| Crystal | Case | Theory | Remark | Result |
|---|---|---|---|---|
| clean Co(0001) | F atom (in F4S; bonded to S; F-S 1.55 Å; one of 2 alike) of reacted SF6 (split into F4S (on Co) and 2 × F (on Co)), adsorbate coverage of 1.19 per nm² | PBEsol ΔSCF on r²SCAN+rVV10 geometries | its lab check passed, but had no case like this; other products may be lower; a charge-transfer final state, so the main line may lie higher | F 1s binding energy (referenced to the Fermi level, calibrated to one measured line) 687.21 eV |
| single Si adatom on Si(111), with one H on each top Si atom | - | transition-state theory on PBEsol | the same calculation in r2SCAN+rVV10 missed its lab check on barriers; it has partly or wholly broken a bond of the surface; the prefactor is assumed, and may be tenfold off | jump rate per path along the easiest diffusion direction at 25 °C 0.00035 s⁻¹; jump rate per path along the easiest diffusion direction at 100 °C 0.82 s⁻¹; jump rate per path along the easiest diffusion direction at 250 °C 6000 s⁻¹; jump rate per path along the easiest diffusion direction at 400 °C 900000 s⁻¹ |